First-principles data

Compound & Symmetry & Case & Theory & Remark & Result \\
\hline
amorphous oxide with a metal composition of In:Ga:Zn = 1:1:2 & - & Zn atom (bonded to 4 O and 1 H; to 4 O without the defect; 2.09 Å from the defect) at interstitial H (charge -1; as H on metal; nearest metals Ga at 1.6 Å, Zn at 2.1 Å, Zn at 3.0 Å, In at 3.2 Å and Zn at 3.3 Å) & r²SCAN & not checked against measurements; a learned potential made the glass; usually not the lowest form at this charge; includes a lasting rearrangement of the glass; without the cell's charged background, about 0.2 eV higher per unit of positive charge; with the core hole its sign may differ & initial-state chemical shift of the Zn 1s binding energy from its mean in the defect-free film 0.32 eV; Zn 1s binding energy shift without final-state effects, relative to the same atom in the absence of the defect 0.40 eV \\
polar orthorhombic (Pca21) Hf0.5Zr0.5O2 & - & clamped to the polar phase's (001) plane at -1% biaxial strain, in its own lowest orientation, one quasi-random Hf16Zr16O64 cell & HSE06 on r2SCAN+rVV10 geometries & not checked against measurements & energy referenced to the polar Pca21 film 0.0 meV per formula unit \\
hydroxyl-terminated α-Al₂O₃(0001) (15.3 μ-OH/nm²) & - & band of the Mo-O stretch of O bonded to Al and Mo (one mode per cell) at the reacting site before the step O-MoF5* + H2O → O-MoF4(OH)* + HF (earlier: MoF6 binds at O-H and loses F as HF), slab model with a cell area of 1.4 nm² & GGA-PBEsol & such values missed their lab check in r2SCAN+rVV10 & harm. freq. 848 cm-1 \\
rutile TiO2 & P42/mnm & Ga on Ti's site, charge +1, spin 1, about Cs symmetry, nucleus: O with 1 Ga at 2.02 Å and 2 Ti at 2.12 to 2.13 Å, with the most spin, mean of 2 alike & HSE & - & isotropic ¹⁷O hyperfine constant A_iso -25.4 MHz; b(¹⁷O) in A∥ = a + 2b -65.2 MHz; CQ(¹⁷O) -13.8 MHz; ηQ 0.13; site spin magnetisation (Voronoi-cell integration) 0.878 electrons; s-projected spin magnetization within the atom's PAW sphere 0.013 electrons \\
elementary step CH₂CO* + O* → CHCO* + OH* on Ru(101̄1) & - & - & RPBE//rev-vdW-DF2 & not checked against measurements & ΔrE for separately adsorbed species 0.47 eV \\
clean (010) face of orthorhombic NiSi (Pnma, shortest axis b) & - & C atom (bonded to H and 2 C, and to Si of the surface) of intact adsorbed CoCp(CO)2, adsorption density 0.89 nm⁻² & r2SCAN ΔSCF on r2SCAN+rVV10 geometries & not checked against measurements; the thin slab distorts; the surface is metastable, as it has a lower form; partly dissociated, with a bond stretched by over 18%; a bond of the surface opens & core-level C 1s binding-energy shift (relative to C bonded to H, 2 C and Co in gaseous CoCp(CO)2, after adding the adsorbate-free surface's work function) -1.93 eV; initial-state part of the C 1s shift (relative to C bonded to H, 2 C and Co in gaseous CoCp(CO)2, after adding the adsorbate-free surface's work function) 0.34 eV; final-state (screening) part of the C 1s shift (relative to C bonded to H, 2 C and Co in gaseous CoCp(CO)2, after adding the adsorbate-free surface's work function) -2.27 eV \\
amorphous Ga-Zn oxide (Ga:Zn = 1:2) & - & O atom (bonded to 3 Zn; 2.86 Å from the defect) at interstitial H (charge -1; as H on metal; nearest metals Zn at 1.7 Å, Zn at 1.7 Å, Zn at 2.8 Å, Ga at 2.8 Å and Zn at 3.1 Å) & LAK on r2SCAN geometries & such values missed their lab check; a learned potential made the glass; usually not the lowest form at this charge & ¹⁷O C_Q 4.52 MHz \\
HMe-amd adsorbed on Si-terminated CoSi2(111) & - & HMe-amd: N,N'-dimethylacetamidine & optB88-vdW//rev-vdW-DF2 & the same calculation in rev-vdW-DF2 missed its lab check on binding energies & Gibbs free energy change on adsorption (harmonic) at 200 °C and 10 Pa -0.16 eV; Gibbs free energy change on adsorption (harmonic) at 300 °C and 10 Pa 0.12 eV; Gibbs free energy change on adsorption (harmonic) at 400 °C and 10 Pa 0.39 eV \\